First-principles data

Calculations on HoSnGe (space group Cmcm, #63) with r²SCAN yield an elastic constant C44 of 43.7 GPa, an elastic constant C55 of 76.8 GPa and an elastic constant C66 of 50.5 GPa.
With r²SCAN + SOC, we obtain for C4H14Br4N2Pd (space group P21/c) a spin splitting ΔEVB of 0.00 meV, a linear spin-splitting coefficient for holes of 0.00 eV Å, a conduction-band spin splitting of 0.00 meV and a k-linear conduction-band spin-splitting coefficient of 0.00 eV Å.
Calculations on B1 CsCl with r²SCAN+rVV10 yield a n(Cs 5p) per atom summed over filled states of 6.0, an occupied Cs 5p band center relative to the valence band maximum of -5.80 eV, a n(Cl 3p) per atom summed over filled states of 5.8 and an occupied Cl 3p band center relative to the valence band maximum of -0.26 eV.
Calculations on HfAl4C4 (space group P-3m1, #164) with r²SCAN yield a real part of the dielectric function at 633 nm of 9.8 and an imaginary part of the relative permittivity at 633 nm of 7.7.
Calculations on LaPtGaAl2 (space group I4mm) with r²SCAN yield an unscreened Drude plasma frequency ħω_p of 4.38 eV, an unscreened plasma energy (minimum over polarisation directions) of 3.61 eV, a first (lowest) plasmon energy of 13.75 eV, a plasmonic quality factor −ε1/ε2 at 633 nm of 0.24, a solar absorptivity of the opaque material of 40 % and a light transmittance τv of a 10 nm layer of 25 %.
Calculations on Ba4CaU3O12 (space group C2/m, #12) with r²SCAN+U yield a volume magnetization μ0M of 0.14 T.
With HSE06, we obtain for YNb2O5N (space group P1, #1) a computed minimum direct band gap of 3.89 eV and a computed SOC-corrected band gap of 3.88 eV.
Calculations on Pr2MgPtO6 (space group P21/c, #14) with r²SCAN yield a cell volume per atom of 12.3 Å³/atom.
Calculations on C10H7Br5O2 (space group Cc) with r²SCAN + SOC yield a bandgap (r2SCAN, SOC included) of 3.34 eV.
With r²SCAN, we obtain for Na(ClO2)F2 (space group Cmcm, #63) a ratio of bulk to shear moduli (K/G) of 2.53, a vl of 3.95 km/s, a transverse sound velocity of 2.01 km/s, an average sound speed v_avg of 2.25 km/s, a Debye temperature of 271 K and a minimum lattice thermal conductivity of 0.73 W m-1 K-1.
With r²SCAN, we obtain for Y6Ag5Al (space group Cmmm) an unscreened Drude plasma frequency ħω_p of 3.16 eV, an unscreened plasma energy (minimum over polarisation directions) of 3.00 eV, a first (lowest) plasmon energy of 11.50 eV, a plasmonic quality factor −ε1/ε2 at 633 nm of 0.28, a solar absorptivity of the opaque material of 42 % and a light transmittance τv of a 10 nm layer of 42 %.
With r²SCAN, we obtain for Pd8Cu2Sn (space group C2/m, #12) an elastic constant C44 of 71.5 GPa, an elastic constant C55 of 30.8 GPa, an elastic constant C66 of 70.6 GPa, an elastic constant C15 of -23.4 GPa, an elastic constant C25 of 0.2 GPa and an elastic constant C35 of 18.4 GPa.
Calculations on CsLaHgTe3 (space group Cmcm, #63) with HSE06 yield a computed E_gap of 1.83 eV.
Calculations on Ba2ScMoO6 (space group I4/mmm, #139) with r²SCAN+U yield an electron effective mass m* of 1.30 m_e.
With r²SCAN, we obtain for Pd8Cu2Ag (space group C2/m, #12) a ΔEf of -0.04 eV atom⁻¹.
Calculations on YNiCuSi2 (space group I-4m2, #119) with r²SCAN yield a ΔEf of -0.75 eV atom⁻¹.
Calculations on PrCo3P2 (space group Pmmn, #59) with r²SCAN yield a cell volume per atom of 13.9 Å³/atom.
Calculations on V6O5F19 (space group Cm, #8) with r²SCAN+U+rVV10 yield a ⟨q_Bader⟩(V) of 2.49 e, a ⟨q_Bader⟩(O) of -0.78 e and a ⟨q_Bader⟩(F) of -0.58 e.
Calculations on VMo7 (space group P4/mmm, #123) with r²SCAN yield a bulk modulus B0 of 264 GPa.
With r²SCAN, we obtain for Ba2Au4InSn3 (space group P-4m2, #115) a reflectivity at 450 nm of 50 %, a reflectivity at 550 nm of 53 %, a reflectivity at 633 nm of 58 % and a reflectivity at 650 nm of 58 %.
Calculations on Mg7In12Ga (space group R-3, #148) with r²SCAN yield a shortest Mg–In bond length of 2.94 Å and a shortest Mg–Ga bond length of 2.96 Å.
With r²SCAN+U, we obtain for CuMnAsO6 (space group P-31c, #163) a Mn quadrupolar coupling magnitude of 1.89 MHz, a highest zero-field quadrupole resonance frequency of the Mn nuclei of 0.567 MHz, an electric field gradient Vzz at As of 1.63 ×10²¹ V/m², an EFG asymmetry parameter η at the As site of 0.00, an As quadrupolar coupling magnitude of 12.2 MHz and a highest zero-field quadrupole resonance frequency of the As nuclei of 6.11 MHz.
Calculations on Li4ZnRuO6 (space group C2, #5) with HSE06 yield a computed minimum direct band gap of 0.34 eV.
With r²SCAN, we obtain for La2MnNiGe4 (space group Amm2) an elastic constant C44 of 52.8 GPa, an elastic constant C55 of 51.8 GPa and an elastic constant C66 of 33.2 GPa.